* Ir [Fm-3m], substrate-free layer, 1.73 nm thick, parallel to the (100) plane, number of atomic layers: 9, T: 300 K, transport axis: [011]: DFT-r2SCAN (remark: not checked against measurements) ballistic conductance per width (Fermi level shifted by -0.2 eV) 36.0 G₀/nm, ballistic conductance per width (Fermi level shifted by -0.1 eV) 34.4 G₀/nm, ballistic conductance per width (Fermi level shifted by +0.1 eV) 38.2 G₀/nm, ballistic conductance per width (Fermi level shifted by +0.2 eV) 38.6 G₀/nm
* Cu [Fm-3m], substrate-free layer, 1.24 nm thick, parallel to the (111) plane, 6-atomic-layer slab, ordered F adsorption on the top side at 9 × 10¹⁴ atoms/cm², conduction along [10-1] at 300 K, site-projected within atomic spheres: DFT-r2SCAN share of the ballistic conductance (on the adsorbed F) 2.1 %, share of the ballistic conductance (layer 1 from the top) 14.7 %, share of the ballistic conductance (layer 2 from the top) 16.1 %, share of the ballistic conductance (layer 3 from the top) 16.7 %, share of the ballistic conductance (layer 4 from the top) 17.0 %, share of the ballistic conductance (layer 5 from the top) 16.4 %
* *CH2C(C)C(CH2)CH2 → *CH2CCH2 + *CH2CC on the Al-terminated (100) facet of RuAl: r²SCAN+rVV10//rev-vdW-DF2 (remark: the same calculation in rev-vdW-DF2 missed its lab check) activation barrier from the adsorbed reactant 1.60 eV
* bare wurtzite ZnO(10-10), reaction SiMe3(NMe2) → SiMe3* + NMe2* (dissociative adsorption), 1.34 nm² cell: r²SCAN+rVV10 Si-O distance at the transition state (a bond that the reaction forms) 2.10 Å, N-Zn distance at the transition state (a bond that the reaction forms) 1.99 Å, Si-N distance at the transition state (a bond that the reaction breaks) 1.94 Å, lower bound on the transition state's imaginary frequency 82 cm-1
* anatase TiO2 with 2 Al for Ti and 1 O vacancy in 16 formula units, lowest arrangement found, stress-free: HSE06 on r²SCAN+rVV10 geometries (remark: the same calculation in r2SCAN+rVV10 missed its lab check; these methods wrongly put other TiO2 phases below rutile) energy relative to the rutile phase -64.5 meV per formula unit
* ion-pair process e⁻ + TiCl3(OCH2CF3)(g) → TiCl3⁻(g) + OCH2CF3⁺(g, rearranged) + e⁻: PBE0-D3(BJ)//ωB97X-D3(BJ) (remark: not checked against measurements) thermochemical threshold energy at 0 K 9.76 eV
* interstitial H near the interface of amorphous HfO2 on amorphous InGa3Zn2O8, 0.6 Å into the amorphous InGa3Zn2O8 from interface 2, bonded to 1 O at charge +1, bonded to 1 Ga + 1 Hf at charge -1: DFT-HSE06 (remark: one site in one model; shallow levels aren't counted) stable charge across the gap of amorphous InGa3Zn2O8 1 e
* amorphous In-Ga mixed oxide with a molar In-to-Ga ratio of 1:2, O atom (bonded to 3 Ga; 2.88 Å from the defect) at an O vacancy holding two H (charge 0; as two H on metals; the missing O was bonded to 1 In and 2 Ga; nearest metals Ga at 1.9 Å, In at 2.4 Å, In at 3.1 Å, Ga at 3.3 Å and Ga at 3.4 Å): DFT-r2SCAN (remark: such values missed their lab check; a learned potential made the glass; includes a lasting rearrangement of the glass) quadrupole coupling C_Q of ¹⁷O 6.31 MHz, field-gradient asymmetry η 0.10
* amorphous SiO2 with a surface OH density of 4.1 nm⁻², C atom (in C8H20HfO4; bonded to 2 H, O and C; C-O 1.41 Å, C-C 1.52 Å; one of 3 alike) of reacted Hf(OEt)4 (split into C6H15HfO3 (on O) and C2H5O (on Si)), adsorbed at an areal density of 0.34/nm²: PBEsol ΔSCF on r²SCAN+rVV10 geometries (remark: its lab check passed, but had no case like this; one small patch, and a learned potential made the glass; the surface is metastable, as it has a lower form; other products may be lower) core-level C 1s binding energy (from the vacuum level of the adsorbate-free surface, calibrated to one measured line) 291.36 eV
* a-WO3 surface (4.1 OH nm⁻²) representing the native oxide of tungsten, butanethiol adsorbed, 1.46 nm² supercell, gas pressure 10 Pa: transition-state theory on HSE06-D3(BJ)//r²SCAN+rVV10 (remark: not checked against measurements; one patch of a glass that a learned potential made) log10 of the equilibrium fractional coverage by the intact molecule, ignoring reactions (250 °C) -4.2
* amorphous In-Ga-Zn oxide (In:Ga:Zn = 1:2:1), O atom (of a hydroxyl; neighbours Ga at 1.87 Å (which has 4 O), In at 2.21 Å (6 O), Zn at 2.30 Å (5 O); H at 0.977 Å; 0.98 Å from the defect) at interstitial H (charge +1; as a hydroxyl; nearest metals Ga at 2.4 Å, Zn at 2.7 Å, In at 2.7 Å, Ga at 2.8 Å and In at 3.0 Å): HSE06 ΔSCF on r²SCAN geometries (remark: a learned potential made the glass; without the cell's charged background, about 0.2 eV higher per unit of positive charge) core-level O 1s binding-energy shift (relative to its element's mean in the defect-free film) 2.39 eV
* NaPd3Si2 [Imm2], after r2SCAN structural relaxation, unit cell with c < a < b: r²SCAN with spin–orbit coupling ballistic conductance per area (across the (111) plane) 0.263 ×10¹⁵ S/m²